{"formula": "Fe3Pd8", "sg": "C2/m, monoclinic", "xc": "DFT (r2SCAN)", "largest atomic moment [μB]": 3.52, "magnetisation [T]": 0.90, "size of the spin polarisation at Fermi level [%]": 50, "lead of parallel spins over the best other order [meV per magnetic atom]": 40}
{"formula": "As2Ca4Se", "sg": "I-42d, tetragonal", "xc": "hybrid DFT (HSE06)", "net moment [μB per atom]": 0.00}
{"formula": "S32TaTi15", "sg": "R-3m, rhombohedral", "xc": "DFT (r2SCAN)", "shear modulus [GPa]": 35, "Young's modulus [GPa]": 86}
{"formula": "ordered Cd0.2Zn0.8Se0.8S0.2", "sg": "Imm2, orthorhombic", "xc": "DD-RSH-CAM with spin-orbit coupling", "computed band gap [eV]": 2.79}